amorphous indium gallium zinc oxide with an atomic ratio of In:Ga:Zn = 3:1:1, In atom (bonded to 5 O; 3.93 Å from the defect) at an O vacancy (charge 0; the missing O was bonded to 1 In and 2 Ga; nearest metals In at 1.4 Å, Ga at 1.8 Å, Ga at 2.3 Å, In at 3.5 Å and In at 3.5 Å); LAK on r2SCAN geometries (remark: such values missed their lab check, which had only other elements; a learned potential made the glass; it may ionize in a larger cell); ¹¹⁵In nuclear quadrupole coupling constant (C_Q) 64 MHz
amorphous indium gallium zinc oxide with an atomic ratio of In:Ga:Zn = 5:1:6, In atom (bonded to 5 O; 3.72 Å from the defect) at an O vacancy holding one H (charge -1; as H on metal; the missing O was bonded to 2 In and 1 Ga; nearest metals Ga at 1.6 Å, In at 1.7 Å, In at 2.4 Å, Zn at 3.3 Å and Zn at 3.7 Å); HSE06 on r2SCAN geometries (remark: such values missed their lab check, which had only other elements; a learned potential made the glass; it may ionize in a larger cell; metals trap two of the electrons, and in HSE06 such forms are almost never as stable as charge +1; the sign means little, as η is near 1); ¹¹⁵In nuclear quadrupole coupling constant (C_Q) 425 MHz
amorphous ternary oxide containing indium and zinc in a mole ratio of 5 to 1, In atom (bonded to 5 O; 3.80 Å from the defect) at interstitial H (charge -1; as H on metal; nearest metals In at 1.9 Å, In at 2.0 Å, In at 2.9 Å, Zn at 3.1 Å and Zn at 3.4 Å); LAK on r2SCAN geometries (remark: such values missed their lab check, which had only other elements; a learned potential made the glass; usually not the lowest form at this charge); ¹¹⁵In nuclear quadrupole coupling constant (C_Q) 198 MHz
amorphous indium gallium zinc oxide with an atomic ratio of In:Ga:Zn = 3:2:1, In atom (bonded to 6 O at 2.07 to 2.43 Å), defect-free, quenched sample 8; r²SCAN (remark: such values missed their lab check, which had only other elements; a learned potential made the glass); ¹¹⁵In nuclear quadrupole coupling constant (C_Q) 189 MHz; EFG asymmetry parameter η 0.71
amorphous indium gallium zinc oxide with an atomic ratio of In:Ga:Zn = 1:2:1, In atom (bonded to 7 O at 2.17 to 2.59 Å), defect-free, quenched sample 7; r²SCAN (remark: such values missed their lab check, which had only other elements; a learned potential made the glass); ¹¹⁵In nuclear quadrupole coupling constant (C_Q) 150 MHz; EFG asymmetry parameter η 0.46
amorphous In-Ga-Zn oxide (In:Ga:Zn = 10:1:1), In atom (bonded to 6 O at 2.01 to 2.56 Å), defect-free, quenched sample 7; HSE06 on r2SCAN geometries (remark: such values missed their lab check, which had only other elements; a learned potential made the glass); ¹¹⁵In nuclear quadrupole coupling constant (C_Q) -357 MHz
amorphous ternary oxide containing indium and gallium in a mole ratio of 2 to 1, In atom (bonded to 6 O; 2.96 Å from the defect) at interstitial H (charge +1; as a hydroxyl; nearest metals In at 2.5 Å, In at 2.5 Å, In at 2.8 Å, In at 3.0 Å and In at 3.1 Å); r²SCAN (remark: such values missed their lab check, which had only other elements; a learned potential made the glass); ¹¹⁵In nuclear quadrupole coupling constant (C_Q) -90 MHz; EFG asymmetry parameter η 0.66
amorphous InGaZnO4 (cooled at 3 K/ps), In atom (bonded to 5 O at 2.03 to 2.28 Å), defect-free, quenched sample 6; HSE06 on r2SCAN geometries (remark: such values missed their lab check, which had only other elements; a learned potential made the glass); ¹¹⁵In nuclear quadrupole coupling constant (C_Q) 61 MHz
amorphous ternary oxide containing indium and zinc in a mole ratio of 1 to 1, In atom (bonded to 6 O at 2.08 to 2.45 Å), defect-free, quenched sample 5; HSE06 on r2SCAN geometries (remark: such values missed their lab check, which had only other elements; a learned potential made the glass); ¹¹⁵In nuclear quadrupole coupling constant (C_Q) 164 MHz
amorphous indium gallium zinc oxide with an atomic ratio of In:Ga:Zn = 3:1:2, In atom (bonded to 5 O; to 6 O without the defect; 3.19 Å from the defect) at an O vacancy holding two H (charge +2; as one H on metal and a hydroxyl; the missing O was bonded to 4 In; nearest metals In at 2.1 Å, In at 2.3 Å, In at 2.3 Å, In at 2.6 Å and Ga at 3.5 Å); r²SCAN (remark: such values missed their lab check, which had only other elements; a learned potential made the glass); ¹¹⁵In nuclear quadrupole coupling constant (C_Q) 72 MHz; EFG asymmetry parameter η 0.85
amorphous In-Zn oxide (In:Zn = 1:2), In atom (bonded to 6 O; to 5 O without the defect; 2.78 Å from the defect) at interstitial H (charge +1; as a hydroxyl; nearest metals Zn at 2.3 Å, In at 2.5 Å, In at 2.6 Å, In at 2.8 Å and In at 2.9 Å); r²SCAN (remark: such values missed their lab check, which had only other elements; a learned potential made the glass); ¹¹⁵In nuclear quadrupole coupling constant (C_Q) -344 MHz; EFG asymmetry parameter η 0.67
amorphous indium gallium zinc oxide with an atomic ratio of In:Ga:Zn = 4:1:1, In atom (with a share of the trapped electrons; neighbours O at 2.06, 2.18 and 2.20 Å; nearest metal In at 2.79 Å; 2.01 Å from the defect) at an O vacancy (charge 0; the missing O was bonded to 4 In; nearest metals In at 2.0 Å, In at 2.1 Å, In at 2.5 Å, In at 2.7 Å and Ga at 3.4 Å); r²SCAN (remark: such values missed their lab check, which had only other elements; a learned potential made the glass); ¹¹⁵In nuclear quadrupole coupling constant (C_Q) -333 MHz; EFG asymmetry parameter η 0.43
amorphous ternary oxide containing indium and zinc in a mole ratio of 2 to 1, In atom (bonded to 6 O at 2.04 to 2.35 Å), defect-free, quenched sample 6; HSE06 on r2SCAN geometries (remark: such values missed their lab check, which had only other elements; a learned potential made the glass); ¹¹⁵In nuclear quadrupole coupling constant (C_Q) -347 MHz
amorphous In-Zn oxide (In:Zn = 1:3), In atom (bonded to 6 O at 2.10 to 2.52 Å), defect-free, quenched sample 5; r²SCAN (remark: such values missed their lab check, which had only other elements; a learned potential made the glass); ¹¹⁵In nuclear quadrupole coupling constant (C_Q) 115 MHz; EFG asymmetry parameter η 0.79
In2O3 (amorphous), In atom (bonded to 6 O at 2.05 to 2.46 Å), defect-free, quenched sample 7; r²SCAN (remark: such values missed their lab check, which had only other elements; a learned potential made the glass; the sign means little, as η is near 1); ¹¹⁵In nuclear quadrupole coupling constant (C_Q) 115 MHz; EFG asymmetry parameter η 0.98
amorphous ternary oxide containing indium and gallium in a mole ratio of 3 to 1, In atom (bonded to 6 O at 2.12 to 2.39 Å), defect-free, quenched sample 5; HSE06 on r2SCAN geometries (remark: such values missed their lab check, which had only other elements; a learned potential made the glass; the sign means little, as η is near 1); ¹¹⁵In nuclear quadrupole coupling constant (C_Q) 207 MHz